Formula; Space group; Case; Method; Remark; Defect formation enthalpy ΔH_f [eV]
Fr2AgF6; Fm-3m; neutral Ag vacancy, 36-atom cell, from the pure elements; HSE; doubtful: it includes the strain energy of another functional's geometry; 6.54
Mo4S3Se2Te3; Pm, No. 6; neutral S-on-Te antisite defect (site 3 of 3), 24-atom cell, from the pure elements; GGA-PBEsol; doubtful: it includes the strain energy of another functional's geometry; -1.00
Hf3ZrTiN5; R3m, No. 160; neutral Zr vacancy, 40-atom cell, from the pure elements; PET-OMat-S (machine-learned potential); -; 2.23
SrPdGe3; I4mm; neutral Xe interstitial, 25-atom cell, from the pure elements; r²SCAN; -; 7.68
YbNi4P2; P42/mnm; neutral Ni vacancy, 28-atom cell, from the pure elements; GGA-PBEsol; -; 1.56
Mg3YZn3; P63/m, No. 176; neutral Y vacancy, 28-atom cell, from the pure elements; HSE; doubtful: it includes the strain energy of another functional's geometry; 2.03
RbScS2O8; P-3, No. 147; neutral interstitial H, 36-atom cell, from the pure elements; GGA-PBEsol; -; 2.33
ScTaCr4; F-43m; neutral Sc vacancy, 24-atom cell, from the pure elements; GGA-PBEsol; -; 5.07
AuGa5Te8; P-42m, No. 111; neutral interstitial Li, 28-atom cell, from the pure elements; optB88-vdW; doubtful: it includes the strain energy of another functional's geometry; -0.63
Cd6HgTe7; R3m, No. 160; neutral Te vacancy (site 3 of 7), 42-atom cell, from the pure elements; revTPSS; doubtful: it includes the strain energy of another functional's geometry; 2.58
PtNi4CuAl6; P4mm, No. 99; neutral Al vacancy (next to 6 Al, 2 Cu and 6 Ni), 24-atom cell, from the pure elements; GGA-PBEsol; -; 2.47
Fe3Co2PtNi6; Pmm2; neutral Ni-on-Fe antisite (next to 2 Co and 10 Ni), 48-atom cell, from the pure elements; SevenNet-0 (machine-learned potential); -; 0.24